We ran PBEsol+SOC on the (100) surface of Co3Si (Pmmn) (4.0 Å film) and found that its electronic DOS in a window of about ±0.2 eV centered on the Fermi energy is 1.286 states/eV per atom, its largest local spin magnetic moment μ_spin is 1.540 μB and its largest single-atom μ_orb (magnitude) is 0.102 μB.
When the (110) surface of Nb5Mo4Co (P4/mmm) (4.5 Å film) is calculated with DFT (r2SCAN) (remark: doubtful), the electronic DOS in a window of about ±0.2 eV centered on the Fermi energy is 1.273 states/eV per atom.
When Al5AgTi4 (No. 123) is calculated with vdW-DF3-opt1, the electronic DOS in a window of about ±0.2 eV centered on the Fermi energy is 0.744 states/eV per atom.
We ran DFT (r2SCAN) on PtIr (100) (No. 129) (6.8 Å film) and found that its electronic DOS in a window of about ±0.2 eV centered on the Fermi energy is 1.403 states/eV per atom.
When Mo4WNb (100) (No. 35) (4.7 Å film) is calculated with HISS, the electronic DOS in a window of about ±0.2 eV centered on the Fermi energy is 0.775 states/eV per atom.
We ran DFT (r2SCAN) on γ-Rh2SrAs2 (100) (8.1 Å film) and found that its electronic DOS in a window of about ±0.2 eV centered on the Fermi energy is 0.333 states/eV per atom.
We ran HISS on Cr3Mo4 (100) (No. 139) (6.0 Å film) and found that its electronic DOS in a window of about ±0.2 eV centered on the Fermi energy is 0.580 states/eV per atom.
We ran DFT (PBEsol) on ZnPt2RhSc4 (No. 166) and found that its electronic DOS in a window of about ±0.2 eV centered on the Fermi energy is 0.581 states/eV per atom, its Hill shear modulus is 51.20 GPa, its aggregate Young's modulus Y (VRH) is 136.1 GPa, its elastic stiffness constant C11 is 204.9 GPa, its elastic stiffness constant C12 is 100.6 GPa and its elastic stiffness constant C13 is 93.78 GPa.
We ran r²SCAN+rVV10 on PdPtSi2 (010) (No. 11) (5.3 Å film) and found that its electronic DOS in a window of about ±0.2 eV centered on the Fermi energy is 0.389 states/eV per atom.
When Ti2Sr3O6 (101) (No. 139) (7.6 Å film) is calculated with AM05, the electronic DOS in a window of about ±0.2 eV centered on the Fermi energy is 0.522 states/eV per atom.
We ran hybrid DFT (HSE06) on Co2Ti2Y (100) (No. 139) (16.4 Å film) and found that its electronic DOS in a window of about ±0.2 eV centered on the Fermi energy is 0.634 states/eV per atom.
We ran hybrid DFT (HSE06) on NpAs2 (100) (No. 129) (9.8 Å film) and found that its electronic DOS in a window of about ±0.2 eV centered on the Fermi energy is 0.357 states/eV per atom, its near-EF spin polarization is 24.57 % and its largest local spin magnetic moment μ_spin is 3.447 μB.
When RuCrNb2 (No. 123) is calculated with hybrid DFT (HSE06), the electronic DOS in a window of about ±0.2 eV centered on the Fermi energy is 0.252 states/eV per atom and the mean carrier speed at the Fermi energy is 6.033 10⁵ m/s.
We ran r²SCAN+rVV10 on BiSn2AgNi3 (010) (No. 8) (10.4 Å film) and found that its electronic DOS in a window of about ±0.2 eV centered on the Fermi energy is 0.625 states/eV per atom.
When In4AgLa5 (110) (No. 123) (5.2 Å film) is calculated with hybrid DFT (HSE06), the electronic DOS in a window of about ±0.2 eV centered on the Fermi energy is 0.777 states/eV per atom.
We ran DFT-LDA on Cu2AgSr (11-20) (No. 160) (8.6 Å film) and found that its electronic DOS in a window of about ±0.2 eV centered on the Fermi energy is 0.430 states/eV per atom.